Q: What does r2SCAN+D3(BJ) give for N_S (site 5 of 8) in Zn5Mg3S8 (space group P3m1) (substitution level 1/24) (remark: doubtful: the moment doesn't fit the electron count, so bands are partly filled on this k-mesh)?
A: The total spin moment per cell is 0.502 Bohr magnetons and the largest local magnetic moment (spin contribution) is 0.286 Bohr magnetons.

Task: estimate the r2SCAN result for a sheet of TaTe2 (space group P-6m2) (4 layers).
Answer: density of states N(E) averaged over approximately EF ± 0.2 eV 0.845 states/eV per atom

Q: What does PET-MAD-S 1.6 (machine-learned potential) give for MgSr5Ba3 (space group Imm2)?
A: The K0 is 13 GPa.

Q: What does r2SCAN give for the (10-10) facet of Sn3Rh2RuMg3 (space group P-62m) (d_slab = 6.5 Å)?
A: The specific surface energy is 1.29 J/m².

Task: estimate the r2SCAN result for P_S (next to 2 Nb and 1 W) in a sheet of WNbS2Te2 (substitution level 1/12) (remark: doubtful: the cells may differ in a second way, such as a distortion that only some of them made, so their differences needn't come from the stated change).
Answer: substitution energy E_sub 1.65 eV

Task: estimate the SOGGA result for Bi substituting for Te (next to 3 Cd and 1 Zn) in CdZn4Se2Te3 (space group Cm) (1 in 9) (remark: doubtful: the moment doesn't fit the electron count, so bands are partly filled on this k-mesh).
Answer: total spin moment per cell 0.598 Bohr magnetons and largest local magnetic moment (spin contribution) 0.133 Bohr magnetons

Task: estimate the PBEsol result for the (100) facet of NiPd2VGe2 (space group P2_1/m) (d_slab = 12.4 Å).
Answer: electron work function 4.67 eV

Task: estimate the r2SCAN+rVV10 result for the (11-20) facet of CuNi2Co (space group R-3m) (d_slab = 6.2 Å).
Answer: electron work function 4.50 eV

Q: What does optB88-vdW give for WMo3P6As2 (space group Cm)?
A: The density of states N(E) averaged over approximately EF ± 0.4 eV is 0.214 states/eV per atom.

Q: What does SOGGA give for a neutral Y vacancy in LaYAgZn (space group P4mm) (32-atom cell)?
A: The density of states N(E) averaged over approximately EF ± 0.4 eV is 0.923 states/eV per atom.

Task: estimate the SevenNet-0 (machine-learned potential) result for Pt3Co7 (space group C2/m).
Answer: Hill shear modulus 51.28 GPa, polycrystalline Young's modulus (Hill) 139.7 GPa, Hill-averaged Poisson ratio 0.362, longitudinal acoustic velocity (polycrystalline average) 4.229 km/s, aggregate shear-wave velocity VS 1.968 km/s and elastic Debye temperature θD 284.2 K

Q: What does HISS give for IrSc2Lu4O12 (space group P1) (remark: doubtful)?
A: The hole effective mass (harmonic mean over directions) is 1.946 m0.